Relaxed structures from a DFT study of Ni on Ge's site in Ge4SeS3 (P-1)

They can include metastable forms and reference structures, such as a clean host or a free molecule. Learned potentials proposed many of the starting structures, and made any amorphous part.

A periodic cell (Ge31NiS24Se8, atomic moments summing to 1.7 μB), relaxed in r2SCAN+rVV10 with forces of up to 0.21 eV/Å left:
64
Lattice="2.3529 -11.3034 -0.0003 -11.5463 -0.0593 -0.0006 -3.515 2.8268 -10.6645" pbc="T T T"
Ge -6.863 -7.429 -9.409
Ge -1.056 -7.439 -9.431
Ge -10.244 -4.655 -9.373
Ge -8.035 -1.774 -9.418
Ge -2.256 -1.738 -9.36
Ge -5.697 1.038 -9.36
Ge -4.545 -4.625 -9.315
Ge -11.471 0.993 -9.347
S -12.613 -5.09 -9.173
S -9.23 -7.888 -9.072
S -3.434 -7.839 -9.086
S -6.936 -5.003 -9.051
S -10.404 -2.247 -9.077
S -4.632 -2.194 -9.068
S -13.867 0.629 -9.053
S -8.091 0.647 -9.067
Ni -1.804 -4.55 -7.136
S -9.782 -5.045 -7.005
S -3.966 -5.041 -6.978
S -10.935 0.587 -7
S -5.17 0.646 -6.995
Se -6.327 -7.814 -6.933
Se -0.581 -7.716 -6.924
Se -7.528 -2.152 -6.925
Se -1.729 -2.2 -6.887
Ge -9.605 -7.444 -6.703
Ge -3.811 -7.428 -6.706
Ge -7.404 -4.674 -6.678
Ge -10.789 -1.824 -6.7
Ge -5.012 -1.761 -6.699
Ge -8.565 0.967 -6.691
Ge -2.801 1.026 -6.682
Ge -9.918 -9.538 -3.979
Ge -4.152 -9.498 -3.975
Ge -7.696 -6.768 -3.967
Ge -1.917 -6.719 -3.951
Ge -11.105 -3.89 -3.97
Ge -5.318 -3.844 -3.958
Ge -8.869 -1.119 -3.959
Ge -3.086 -1.099 -3.951
S -7.543 -9.173 -3.666
S -1.78 -9.125 -3.672
Se -10.95 -6.41 -3.714
Se -5.185 -6.367 -3.733
S -8.732 -3.521 -3.663
Se -12.125 -0.756 -3.723
Se -6.357 -0.718 -3.728
S -2.949 -3.491 -3.636
S -4.619 -9.173 -1.599
S 1.157 -9.157 -1.607
S -8.073 -6.343 -1.595
S -2.313 -6.304 -1.582
S -5.81 -3.519 -1.584
S -0.018 -3.513 -1.597
S -9.248 -0.693 -1.585
S -3.483 -0.64 -1.586
Ge -7.006 -9.574 -1.314
Ge -1.235 -9.521 -1.308
Ge -8.202 -3.921 -1.3
Ge -2.412 -3.885 -1.285
Ge -10.439 -6.8 -1.219
Ge -4.684 -6.755 -1.247
Ge -11.616 -1.152 -1.242
Ge -5.853 -1.095 -1.239

A periodic cell (Ge31NiS24Se8, charge +2), relaxed in r2SCAN+rVV10:
64
Lattice="2.3529 -11.3034 -0.0003 -11.5463 -0.0593 -0.0006 -3.515 2.8268 -10.6645" pbc="T T T"
Ge -6.852 -7.471 -9.454
Ge -13.787 -1.797 -9.508
Ge -1.103 -7.386 -9.376
Ge -4.514 -4.662 -9.366
Ge -7.965 -1.795 -9.424
Ge -11.472 0.984 -9.396
Ge -5.722 1.046 -9.397
Ge -10.18 -4.679 -9.332
S -9.216 -7.899 -9.063
S -3.439 -7.839 -9.084
S -12.562 -5.049 -9.083
S -6.885 -5.039 -9.051
S -10.31 -2.292 -9.086
S -4.573 -2.232 -9.076
S -13.848 0.603 -9.058
S -8.067 0.598 -9.076
Ni -1.958 -4.469 -7.283
Se -1.633 -2.263 -7.059
Se -6.333 -7.873 -6.967
S -9.691 -5.086 -6.996
S -3.945 -5.136 -7.035
S -10.921 0.509 -7.048
S -5.141 0.598 -7.05
Se -0.566 -7.76 -6.914
Se -7.436 -2.188 -6.94
Ge -9.578 -7.493 -6.704
Ge -3.83 -7.501 -6.678
Ge -7.317 -4.718 -6.695
Ge -10.698 -1.87 -6.708
Ge -4.936 -1.787 -6.731
Ge -8.575 0.933 -6.675
Ge -2.792 0.991 -6.704
Ge -4.173 -9.482 -3.953
Ge -7.702 -6.759 -3.977
Ge -1.939 -6.682 -3.987
Ge -9.933 -9.499 -3.932
Ge -11.134 -3.856 -3.94
Ge -5.315 -3.823 -3.947
Ge -8.918 -1.119 -3.923
Ge -3.13 -1.035 -3.899
S -7.548 -9.162 -3.673
S -1.79 -9.092 -3.681
Se -10.983 -6.373 -3.693
Se -5.193 -6.345 -3.696
Se -12.177 -0.714 -3.653
Se -6.411 -0.711 -3.723
S -8.767 -3.511 -3.588
S -2.967 -3.423 -3.554
S -4.63 -9.146 -1.571
S 1.116 -9.101 -1.571
S -8.092 -6.355 -1.596
S -2.328 -6.276 -1.582
S -5.852 -3.488 -1.603
S -0.059 -3.449 -1.551
S -9.285 -0.677 -1.557
S -3.567 -0.592 -1.569
Ge -7.04 -9.535 -1.313
Ge -1.293 -9.466 -1.328
Ge -8.19 -3.951 -1.265
Ge -10.453 -6.762 -1.219
Ge -4.682 -6.735 -1.215
Ge -2.419 -3.883 -1.234
Ge -11.636 -1.094 -1.18
Ge -5.928 -1.061 -1.246

A periodic cell (Ge31NiS24Se8, charge +2, atomic moments summing to 1.7 μB), relaxed in r2SCAN+rVV10 with forces of up to 0.15 eV/Å left:
64
Lattice="2.3529 -11.3034 -0.0003 -11.5463 -0.0593 -0.0006 -3.515 2.8268 -10.6645" pbc="T T T"
Ge -6.848 -7.452 -9.438
Ge -1.041 -7.448 -9.434
Ge -10.216 -4.674 -9.371
Ge -7.993 -1.795 -9.423
Ge -2.223 -1.748 -9.393
Ge -11.449 0.988 -9.378
Ge -5.676 1.031 -9.384
Ge -4.517 -4.644 -9.349
S -12.58 -5.109 -9.157
S -9.202 -7.913 -9.06
S -3.405 -7.868 -9.079
S -10.351 -2.275 -9.064
S -4.582 -2.208 -9.069
S -6.893 -5.038 -9.042
S -13.821 0.606 -9.034
S -8.04 0.61 -9.045
Ni -1.785 -4.573 -7.14
Se -6.302 -7.845 -6.97
S -9.738 -5.085 -7.011
S -3.932 -5.065 -7.012
Se -7.471 -2.189 -6.95
S -10.899 0.548 -7.044
S -5.13 0.599 -7.036
Se -0.557 -7.743 -6.932
Se -1.698 -2.233 -6.933
Ge -9.584 -7.476 -6.69
Ge -3.794 -7.443 -6.693
Ge -7.37 -4.709 -6.674
Ge -10.763 -1.847 -6.694
Ge -4.963 -1.798 -6.713
Ge -8.548 0.95 -6.671
Ge -2.785 1.008 -6.679
Ge -9.944 -9.506 -3.98
Ge -4.176 -9.479 -3.98
Ge -7.718 -6.738 -3.964
Ge -11.122 -3.868 -3.985
Ge -5.334 -3.821 -3.988
Ge -8.902 -1.103 -3.973
Ge -3.132 -1.062 -3.957
Ge -1.946 -6.696 -3.95
Se -10.985 -6.374 -3.694
Se -5.21 -6.336 -3.715
Se -12.183 -0.715 -3.673
Se -6.409 -0.69 -3.682
S -7.582 -9.139 -3.641
S -1.815 -9.099 -3.635
S -8.767 -3.486 -3.627
S -2.98 -3.443 -3.609
S -4.657 -9.153 -1.61
S 1.112 -9.122 -1.62
S -8.102 -6.324 -1.593
S -2.341 -6.285 -1.576
S -5.841 -3.495 -1.607
S -0.058 -3.473 -1.604
S -9.298 -0.668 -1.605
S -3.536 -0.614 -1.602
Ge -7.036 -9.554 -1.299
Ge -1.267 -9.5 -1.292
Ge -8.208 -3.916 -1.278
Ge -2.43 -3.879 -1.263
Ge -10.465 -6.772 -1.215
Ge -4.707 -6.743 -1.234
Ge -11.639 -1.136 -1.212
Ge -5.883 -1.095 -1.219

A periodic cell (Ge31NiS24Se8, charge -2), relaxed in r2SCAN+rVV10 with forces of up to 0.10 eV/Å left:
64
Lattice="2.3529 -11.3034 -0.0003 -11.5463 -0.0593 -0.0006 -3.515 2.8268 -10.6645" pbc="T T T"
Ge -6.892 -7.38 -9.405
Ge -1.055 -7.446 -9.42
Ge -10.247 -4.667 -9.372
Ge -8.016 -1.804 -9.369
S -12.616 -5.113 -9.293
Ge -11.499 1.001 -9.339
Ge -5.661 1.064 -9.318
Ge -4.277 -4.64 -9.194
Ge -2.163 -2.041 -9.214
S -9.255 -7.872 -9.061
S -6.989 -5.02 -9.072
S -10.399 -2.239 -9.056
S -4.616 -2.187 -9.108
S -8.055 0.622 -9.055
S -3.442 -7.815 -9.049
S -13.826 0.581 -9.049
Ni -2.27 -4.156 -7.808
S -9.845 -5.03 -7
S -10.916 0.6 -6.993
S -5.127 0.624 -6.985
Se -6.351 -7.812 -6.927
Se -0.615 -7.697 -6.919
Se -7.496 -2.168 -6.894
S -4.09 -4.973 -6.844
Ge -4.956 -1.799 -6.764
Ge -9.667 -7.415 -6.697
Ge -3.836 -7.321 -6.661
Ge -7.433 -4.716 -6.745
Se -1.747 -2.144 -6.706
Ge -10.826 -1.823 -6.664
Ge -8.561 0.985 -6.702
Ge -2.743 1.029 -6.726
Ge -9.914 -9.557 -3.974
Ge -4.126 -9.51 -3.961
Ge -7.673 -6.771 -3.97
Ge -5.254 -3.883 -3.987
Ge -3.051 -1.142 -3.977
Ge -1.88 -6.72 -3.937
Ge -11.076 -3.921 -3.948
Ge -8.856 -1.14 -3.946
S -7.537 -9.179 -3.656
Se -10.917 -6.434 -3.659
Se -5.155 -6.4 -3.708
Se -12.11 -0.775 -3.694
Se -6.353 -0.73 -3.709
S -1.761 -9.131 -3.638
S -8.702 -3.529 -3.618
S -2.902 -3.524 -3.603
S -4.619 -9.172 -1.584
S 1.178 -9.2 -1.606
S -8.008 -6.358 -1.589
S -2.283 -6.331 -1.556
S -5.779 -3.52 -1.584
S 0.007 -3.514 -1.578
S -9.244 -0.694 -1.564
S -3.474 -0.667 -1.574
Ge -7.011 -9.577 -1.286
Ge -1.222 -9.554 -1.266
Ge -8.155 -3.939 -1.25
Ge -4.656 -6.755 -1.187
Ge -2.37 -3.918 -1.243
Ge -11.606 -1.155 -1.174
Ge -5.836 -1.108 -1.21
Ge -10.336 -6.866 -1.09

A periodic cell (Ge31NiS24Se8, charge -1, atomic moments summing to 0.9 μB), relaxed in r2SCAN+rVV10 with forces of up to 0.19 eV/Å left:
64
Lattice="2.3529 -11.3034 -0.0003 -11.5463 -0.0593 -0.0006 -3.515 2.8268 -10.6645" pbc="T T T"
Ge -12.557 -7.57 -9.437
Ge -6.861 -7.41 -9.417
Ge -10.294 -4.645 -9.398
Ge -8.071 -1.792 -9.387
S -12.64 -5.175 -9.299
Ge -4.536 -4.63 -9.305
Ge -11.479 0.991 -9.345
Ge -5.661 1.006 -9.342
Ge -2.243 -1.939 -9.216
S -9.218 -7.876 -9.075
S -3.399 -7.875 -9.114
S -6.971 -5.006 -9.053
S -4.669 -2.187 -9.07
S -13.836 0.579 -9.053
S -8.067 0.629 -9.069
S -10.465 -2.227 -9.047
Ni -2.005 -4.091 -7.658
S -9.829 -5.033 -7.02
S -3.929 -4.994 -7.032
S -10.903 0.621 -6.989
S -5.144 0.632 -6.984
Se -6.297 -7.785 -6.946
Se -0.584 -7.708 -6.932
Se -7.558 -2.14 -6.896
Ge -3.761 -7.357 -6.757
Ge -9.629 -7.421 -6.71
Ge -7.456 -4.675 -6.7
Se -1.78 -2.019 -6.685
Ge -10.814 -1.792 -6.655
Ge -5.019 -1.779 -6.712
Ge -8.536 1.001 -6.708
Ge -2.758 1.037 -6.703
Ge -9.922 -9.556 -3.98
Ge -4.137 -9.511 -3.977
Ge -7.699 -6.768 -3.967
Ge -1.908 -6.724 -3.953
Ge -11.096 -3.913 -3.956
Ge -5.293 -3.862 -3.954
Ge -8.861 -1.14 -3.947
Ge -3.071 -1.12 -3.94
Se -5.177 -6.385 -3.753
S -7.546 -9.172 -3.669
S -1.771 -9.133 -3.662
Se -10.943 -6.433 -3.699
Se -12.119 -0.77 -3.683
Se -6.357 -0.731 -3.717
S -8.715 -3.536 -3.634
S -2.931 -3.512 -3.611
S -4.63 -9.162 -1.604
S 1.157 -9.179 -1.62
S -8.044 -6.357 -1.589
S -2.31 -6.331 -1.574
S -5.803 -3.519 -1.574
S -0.008 -3.524 -1.584
S -9.244 -0.702 -1.571
S -3.486 -0.671 -1.568
Ge -7.015 -9.582 -1.309
Ge -1.233 -9.553 -1.3
Ge -8.188 -3.938 -1.269
Ge -2.395 -3.914 -1.262
Ge -10.401 -6.839 -1.159
Ge -4.692 -6.747 -1.246
Ge -11.606 -1.164 -1.181
Ge -5.853 -1.101 -1.217

A periodic cell (Ge31NiS24Se8, charge +1, atomic moments summing to 1 μB), relaxed in r2SCAN+rVV10 with forces of up to 0.10 eV/Å left:
64
Lattice="2.3529 -11.3034 -0.0003 -11.5463 -0.0593 -0.0006 -3.515 2.8268 -10.6645" pbc="T T T"
Ge -12.56 -7.5 -9.433
Ge -6.824 -7.446 -9.428
Ge -10.236 -4.645 -9.381
Ge -8.029 -1.79 -9.425
Ge -2.255 -1.752 -9.395
Ge -11.46 0.987 -9.36
Ge -5.678 1.022 -9.369
Ge -4.529 -4.63 -9.342
S -9.187 -7.891 -9.07
S -3.39 -7.855 -9.091
S -12.583 -5.097 -9.148
S -10.393 -2.256 -9.068
S -4.621 -2.207 -9.066
S -13.86 0.611 -9.053
S -8.076 0.623 -9.071
S -6.898 -5.03 -9.036
Ni -1.798 -4.554 -7.138
Se -6.308 -7.831 -6.953
S -9.745 -5.071 -7.022
S -3.944 -5.062 -7.01
S -10.931 0.582 -7.014
S -5.155 0.627 -7.003
Se -0.564 -7.717 -6.918
Se -7.509 -2.169 -6.934
Se -1.734 -2.216 -6.92
Ge -9.589 -7.462 -6.714
Ge -3.794 -7.438 -6.719
Ge -7.383 -4.68 -6.674
Ge -10.797 -1.821 -6.682
Ge -4.999 -1.775 -6.701
Ge -8.56 0.955 -6.698
Ge -2.794 1.02 -6.694
Ge -9.915 -9.527 -3.985
Ge -4.15 -9.497 -3.988
Ge -7.716 -6.758 -3.977
Ge -1.947 -6.708 -3.962
Ge -11.129 -3.88 -3.974
Ge -5.343 -3.832 -3.964
Ge -8.882 -1.106 -3.966
Ge -3.105 -1.071 -3.953
S -7.551 -9.15 -3.658
S -1.787 -9.103 -3.663
Se -10.988 -6.394 -3.696
Se -5.217 -6.354 -3.718
S -8.763 -3.504 -3.657
Se -12.138 -0.742 -3.723
Se -6.37 -0.713 -3.73
S -2.977 -3.464 -3.637
S -4.63 -9.153 -1.611
S 1.139 -9.127 -1.619
S -8.11 -6.326 -1.611
S -2.354 -6.291 -1.592
S -5.842 -3.498 -1.597
S -0.058 -3.481 -1.61
S -9.266 -0.68 -1.594
S -3.504 -0.633 -1.592
Ge -7.008 -9.568 -1.303
Ge -1.243 -9.517 -1.304
Ge -8.227 -3.908 -1.303
Ge -2.448 -3.873 -1.293
Ge -10.459 -6.786 -1.213
Ge -4.708 -6.75 -1.235
Ge -11.639 -1.124 -1.235
Ge -5.88 -1.079 -1.238

A periodic cell (Ge31NiS24Se8), relaxed in r2SCAN+rVV10:
64
Lattice="2.3529 -11.3034 -0.0003 -11.5463 -0.0593 -0.0006 -3.515 2.8268 -10.6645" pbc="T T T"
Ni -1.743 -6.833 -9.549
Ge -6.83 -7.446 -9.439
Ge -10.267 -4.61 -9.4
Ge -13.764 -1.819 -9.424
Ge -7.967 -1.819 -9.399
Ge -11.45 0.999 -9.414
Ge -5.703 1.004 -9.414
Ge -4.487 -4.636 -9.342
S -9.217 -7.877 -9.16
S -3.567 -7.944 -9.155
S -13.858 0.623 -9.174
S -6.878 -5.033 -9.07
S -12.616 -4.862 -9.147
S -10.333 -2.215 -9.088
S -4.586 -2.215 -9.082
S -8.072 0.582 -9.091
Se -0.797 -7.576 -7.528
S -5.15 0.622 -7.053
S -9.743 -5.054 -7.041
S -3.939 -5.054 -7.015
S -10.93 0.611 -7.042
Se -6.39 -7.827 -6.94
Ge -9.863 -7.445 -6.887
Se -7.474 -2.185 -6.912
Se -1.752 -2.037 -6.93
Ge -2.85 1.259 -6.901
Ge -3.832 -7.479 -6.762
Ge -7.361 -4.725 -6.703
Ge -1.562 -4.604 -6.747
Ge -10.777 -1.773 -6.724
Ge -4.95 -1.779 -6.716
Ge -8.569 0.965 -6.729
Ge -5.308 -3.886 -3.978
Ge -8.845 -1.148 -3.977
Ge -3.065 -1.074 -3.968
Ge -4.093 -9.521 -3.918
Ge -7.708 -6.813 -3.929
Ge -1.896 -6.765 -3.911
Ge -11.073 -3.96 -3.946
Se -6.325 -0.753 -3.751
Ge -9.892 -9.568 -3.683
Se -10.932 -6.487 -3.663
Se -5.189 -6.419 -3.737
S -8.701 -3.559 -3.673
S -2.935 -3.484 -3.678
Se -12.09 -0.772 -3.683
S -1.726 -9.145 -3.565
S -7.54 -9.206 -3.545
S -4.59 -9.193 -1.552
S -8.057 -6.343 -1.564
S -2.309 -6.31 -1.575
S -5.78 -3.537 -1.612
S -0.015 -3.533 -1.58
S -9.19 -0.765 -1.592
S -3.47 -0.694 -1.59
Ge -8.168 -3.922 -1.313
Ge -2.419 -3.886 -1.308
Ge -5.847 -1.13 -1.261
Ge -6.953 -9.662 -1.178
Ge -1.253 -9.611 -1.151
S 1.219 -9.181 -1.174
Ge -4.68 -6.764 -1.233
Ge -11.567 -1.196 -1.176
Ge -10.411 -6.743 -1.117

A periodic cell (Ge31NiS24Se8, atomic moments summing to 1.8 μB), relaxed in r2SCAN+rVV10:
64
Lattice="2.3529 -11.3034 -0.0003 -11.5463 -0.0593 -0.0006 -3.515 2.8268 -10.6645" pbc="T T T"
Ni -1.497 -7.049 -9.824
Ge -6.79 -7.461 -9.407
Ge -10.345 -4.633 -9.414
Ge -13.743 -1.859 -9.388
Ge -8.006 -1.797 -9.418
Ge -5.709 1.077 -9.414
Ge -4.506 -4.625 -9.338
Ge -11.4 0.956 -9.339
S -3.555 -7.834 -9.172
S -12.734 -4.922 -9.171
S -9.14 -7.918 -9.107
S -6.891 -5.031 -9.065
S -10.376 -2.219 -9.086
S -4.594 -2.206 -9.069
S -13.801 0.553 -9.121
S -8.084 0.614 -9.079
Se -0.64 -7.728 -7.541
S -9.789 -5.051 -7.062
S -5.152 0.663 -7.065
S -3.964 -5.033 -7.002
S -10.899 0.591 -6.971
Se -6.334 -7.837 -6.912
Se -7.505 -2.18 -6.93
Se -1.739 -2.112 -6.896
Ge -9.787 -7.455 -6.827
Ge -3.788 -7.447 -6.783
Ge -1.578 -4.677 -6.772
Ge -2.799 1.165 -6.831
Ge -7.411 -4.72 -6.714
Ge -10.769 -1.811 -6.71
Ge -4.985 -1.736 -6.721
Ge -8.524 0.956 -6.699
Ge -5.316 -3.861 -3.973
Ge -8.837 -1.152 -3.979
Ge -4.149 -9.501 -3.933
Ge -7.695 -6.804 -3.927
Ge -1.931 -6.73 -3.924
Ge -11.094 -3.91 -3.935
Ge -3.064 -1.077 -3.95
Ge -9.878 -9.562 -3.808
Se -10.959 -6.445 -3.688
Se -5.183 -6.389 -3.725
Se -6.331 -0.724 -3.727
S -1.776 -9.122 -3.614
S -8.719 -3.553 -3.645
S -2.945 -3.482 -3.645
Se -12.101 -0.766 -3.631
S -7.519 -9.196 -3.539
S -8.067 -6.34 -1.563
S -2.328 -6.29 -1.563
S -5.78 -3.539 -1.597
S -9.184 -0.753 -1.59
S -3.489 -0.664 -1.581
S -4.655 -9.191 -1.541
S -0.02 -3.467 -1.54
S 1.167 -9.153 -1.386
Ge -8.165 -3.922 -1.281
Ge -2.428 -3.866 -1.274
Ge -6.998 -9.67 -1.192
Ge -1.28 -9.568 -1.211
Ge -10.429 -6.738 -1.152
Ge -4.703 -6.749 -1.222
Ge -5.851 -1.123 -1.231
Ge -11.541 -1.142 -1.148

A periodic cell (Ge31NiS24Se8, charge +2), relaxed in r2SCAN+rVV10:
64
Lattice="2.3529 -11.3034 -0.0003 -11.5463 -0.0593 -0.0006 -3.515 2.8268 -10.6645" pbc="T T T"
Ni -1.675 -6.914 -9.615
Ge -7.986 -1.804 -9.456
Ge -5.727 0.996 -9.458
Ge -6.8 -7.475 -9.427
Ge -10.224 -4.634 -9.429
Ge -13.749 -1.842 -9.424
Ge -11.441 0.968 -9.411
Ge -4.459 -4.65 -9.349
S -9.189 -7.909 -9.166
S -3.54 -7.946 -9.182
S -12.569 -4.939 -9.18
S -13.834 0.566 -9.16
S -10.305 -2.259 -9.087
S -8.069 0.565 -9.092
S -6.825 -5.053 -9.042
S -4.539 -2.24 -9.047
Se -0.772 -7.64 -7.557
S -9.716 -5.071 -7.097
S -5.16 0.599 -7.109
S -3.882 -5.087 -7.037
Se -7.441 -2.216 -7.005
Se -1.683 -2.125 -6.954
S -10.915 0.565 -7.031
Se -6.367 -7.853 -6.925
Ge -9.841 -7.466 -6.912
Ge -2.86 1.214 -6.892
Ge -3.809 -7.508 -6.773
Ge -1.51 -4.679 -6.766
Ge -7.337 -4.743 -6.696
Ge -10.731 -1.811 -6.704
Ge -4.942 -1.778 -6.689
Ge -8.569 0.94 -6.685
Ge -7.686 -6.804 -3.961
Ge -5.321 -3.862 -3.994
Ge -4.1 -9.472 -3.918
Ge -1.886 -6.743 -3.936
Ge -11.111 -3.921 -3.944
Ge -8.901 -1.092 -3.92
Ge -3.105 -1.046 -3.936
Ge -9.874 -9.534 -3.705
Se -5.19 -6.368 -3.662
Se -6.387 -0.704 -3.713
S -1.723 -9.121 -3.585
Se -10.941 -6.434 -3.609
S -8.759 -3.497 -3.609
S -2.979 -3.446 -3.584
Se -12.144 -0.743 -3.621
S -7.513 -9.185 -3.543
S -8.06 -6.323 -1.586
S -2.307 -6.291 -1.565
S -5.838 -3.508 -1.642
S -0.07 -3.493 -1.573
S -3.531 -0.664 -1.585
S -4.584 -9.172 -1.53
S -9.263 -0.72 -1.549
Ge -8.179 -3.931 -1.278
Ge -2.42 -3.9 -1.254
Ge -6.971 -9.598 -1.177
Ge -1.271 -9.568 -1.176
S 1.216 -9.17 -1.211
Ge -4.644 -6.768 -1.182
Ge -5.894 -1.108 -1.239
Ge -10.382 -6.752 -1.074
Ge -0.083 -1.1 -1.14

A periodic cell (Ge31NiS24Se8, charge -2), relaxed in r2SCAN+rVV10:
64
Lattice="2.3529 -11.3034 -0.0003 -11.5463 -0.0593 -0.0006 -3.515 2.8268 -10.6645" pbc="T T T"
Ge -6.85 -7.476 -9.39
Ge -10.403 -4.652 -9.416
Ge -8.039 -1.779 -9.423
Ge -2.219 -1.744 -9.392
Ge -11.489 1.031 -9.363
Ge -5.679 1.113 -9.407
S -3.508 -7.834 -9.266
Ge -4.49 -4.632 -9.298
S -12.752 -4.974 -9.232
S -9.256 -7.864 -9.085
S -6.91 -5.042 -9.099
S -10.409 -2.204 -9.099
S -4.612 -2.188 -9.11
S -13.863 0.637 -9.081
S -8.089 0.62 -9.087
Ni -1.737 -6.871 -8.4
S -9.806 -5.049 -7.045
S -4.06 -4.97 -6.962
S -10.954 0.622 -7.017
S -5.159 0.667 -7.036
Se -6.335 -7.805 -6.937
Ge -3.634 -7.409 -6.88
Ge -1.61 -4.828 -6.857
Se -7.517 -2.166 -6.941
Se -1.774 -2.119 -6.93
Se -0.485 -7.84 -6.778
Ge -7.427 -4.698 -6.757
Ge -5 -1.74 -6.761
Ge -9.573 -7.445 -6.713
Ge -10.839 -1.788 -6.734
Ge -8.571 1.006 -6.73
Ge -2.766 0.973 -6.697
Ge -1.838 -6.825 -4.066
Ge -9.936 -9.534 -3.982
Ge -4.11 -9.514 -3.998
Ge -7.693 -6.767 -3.99
Ge -11.106 -3.94 -3.988
Ge -5.316 -3.884 -4
Ge -8.875 -1.132 -3.976
Ge -3.103 -1.108 -4.01
Se -5.177 -6.399 -3.753
Se -12.14 -0.769 -3.766
S -7.545 -9.168 -3.682
Se -10.912 -6.441 -3.679
S -8.736 -3.532 -3.661
S -2.959 -3.507 -3.677
Se -6.362 -0.745 -3.749
S -1.756 -9.192 -3.624
S -4.652 -9.178 -1.629
S 1.2 -9.185 -1.607
S -8.055 -6.349 -1.584
S -2.315 -6.331 -1.636
S -5.802 -3.527 -1.617
S -0.051 -3.486 -1.618
S -9.274 -0.7 -1.615
S -3.474 -0.707 -1.615
Ge -7.038 -9.57 -1.311
Ge -4.67 -6.759 -1.254
Ge -8.186 -3.935 -1.294
Ge -2.433 -3.937 -1.306
Ge -0.127 -1.075 -1.258
Ge -1.159 -9.602 -1.198
Ge -5.849 -1.108 -1.25
Ge -10.41 -6.836 -1.138

A periodic cell (Ge31NiS24Se8, charge -1, atomic moments summing to 0.9 μB), relaxed in r2SCAN+rVV10 with forces of up to 0.13 eV/Å left:
64
Lattice="2.3529 -11.3034 -0.0003 -11.5463 -0.0593 -0.0006 -3.515 2.8268 -10.6645" pbc="T T T"
Ni -1.683 -6.885 -9.626
Ge -6.821 -7.47 -9.403
Ge -10.327 -4.612 -9.396
Ge -13.758 -1.821 -9.405
Ge -8.008 -1.796 -9.401
Ge -11.459 1.008 -9.361
Ge -5.718 1.053 -9.405
Ge -4.473 -4.655 -9.342
S -3.599 -7.915 -9.174
S -12.664 -4.845 -9.155
S -9.191 -7.882 -9.099
S -6.873 -5.041 -9.066
S -10.359 -2.194 -9.08
S -4.592 -2.226 -9.077
S -13.846 0.606 -9.12
S -8.1 0.594 -9.076
Se -0.694 -7.682 -7.43
S -3.938 -5.059 -7.021
S -9.768 -5.044 -7.04
S -10.93 0.616 -6.992
S -5.158 0.641 -7.048
Se -6.377 -7.841 -6.909
Se -7.476 -2.19 -6.924
Se -1.742 -2.064 -6.912
Ge -3.807 -7.487 -6.813
Ge -9.823 -7.45 -6.788
Ge -1.548 -4.638 -6.788
Ge -2.817 1.202 -6.799
Ge -7.391 -4.728 -6.713
Ge -10.776 -1.771 -6.711
Ge -4.958 -1.752 -6.726
Ge -8.562 0.955 -6.703
Ge -7.695 -6.809 -3.952
Ge -1.906 -6.757 -3.964
Ge -11.087 -3.926 -3.955
Ge -5.314 -3.867 -3.983
Ge -8.85 -1.136 -3.965
Ge -3.065 -1.075 -3.975
Ge -4.124 -9.503 -3.948
Ge -9.903 -9.547 -3.782
Se -10.942 -6.457 -3.704
Se -5.182 -6.393 -3.733
S -8.714 -3.545 -3.658
S -2.943 -3.484 -3.668
Se -12.105 -0.761 -3.681
Se -6.333 -0.73 -3.738
S -7.535 -9.193 -3.577
S -1.751 -9.14 -3.627
S -4.619 -9.193 -1.568
S -8.066 -6.334 -1.581
S -2.309 -6.304 -1.597
S -5.784 -3.54 -1.608
S -0.022 -3.506 -1.576
S -9.206 -0.739 -1.589
S -3.482 -0.672 -1.595
S 1.197 -9.165 -1.32
Ge -8.174 -3.916 -1.294
Ge -2.42 -3.883 -1.295
Ge -6.995 -9.631 -1.196
Ge -1.243 -9.578 -1.207
Ge -10.421 -6.754 -1.156
Ge -4.678 -6.765 -1.231
Ge -11.586 -1.16 -1.167
Ge -5.848 -1.122 -1.244

A periodic cell (Ge31NiS24Se8, charge +1, atomic moments summing to 0.8 μB), relaxed in r2SCAN+rVV10 with forces of up to 0.20 eV/Å left:
64
Lattice="2.3529 -11.3034 -0.0003 -11.5463 -0.0593 -0.0006 -3.515 2.8268 -10.6645" pbc="T T T"
Ni -1.7 -6.877 -9.594
Ge -6.818 -7.448 -9.44
Ge -10.256 -4.626 -9.417
Ge -13.754 -1.835 -9.419
Ge -7.971 -1.819 -9.424
Ge -11.434 0.982 -9.421
Ge -5.707 1.01 -9.435
Ge -4.49 -4.63 -9.35
S -9.201 -7.892 -9.165
S -3.563 -7.918 -9.159
S -12.622 -4.889 -9.163
S -13.839 0.597 -9.177
S -6.869 -5.032 -9.061
S -10.324 -2.24 -9.101
S -4.569 -2.215 -9.07
S -8.061 0.577 -9.103
Se -0.777 -7.604 -7.548
S -9.742 -5.058 -7.066
S -5.154 0.624 -7.08
S -3.922 -5.055 -7.023
S -10.913 0.591 -7.044
Se -6.377 -7.83 -6.937
Ge -9.85 -7.45 -6.901
Se -7.467 -2.19 -6.947
Se -1.721 -2.064 -6.928
Ge -2.849 1.236 -6.912
Ge -3.827 -7.477 -6.749
Ge -7.356 -4.727 -6.701
Ge -1.548 -4.622 -6.744
Ge -10.75 -1.792 -6.729
Ge -4.951 -1.771 -6.706
Ge -8.559 0.96 -6.724
Ge -5.317 -3.881 -3.991
Ge -8.868 -1.124 -3.96
Ge -3.084 -1.062 -3.953
Ge -4.097 -9.507 -3.911
Ge -7.707 -6.814 -3.936
Ge -1.895 -6.759 -3.912
Ge -11.089 -3.94 -3.945
Ge -9.892 -9.553 -3.704
Se -5.193 -6.403 -3.71
S -8.724 -3.532 -3.65
Se -6.349 -0.736 -3.734
S -1.729 -9.138 -3.564
Se -10.94 -6.462 -3.644
S -2.954 -3.468 -3.644
Se -12.116 -0.757 -3.649
S -7.537 -9.2 -3.532
S -8.06 -6.34 -1.571
S -2.314 -6.303 -1.566
S -5.802 -3.535 -1.629
S -0.038 -3.514 -1.575
S -9.219 -0.751 -1.576
S -3.495 -0.691 -1.585
S -4.595 -9.186 -1.538
Ge -8.171 -3.929 -1.3
Ge -2.424 -3.887 -1.288
Ge -6.96 -9.647 -1.172
Ge -1.26 -9.604 -1.155
S 1.217 -9.18 -1.21
Ge -4.673 -6.764 -1.214
Ge -11.586 -1.185 -1.159
Ge -5.867 -1.133 -1.248
Ge -10.405 -6.744 -1.1
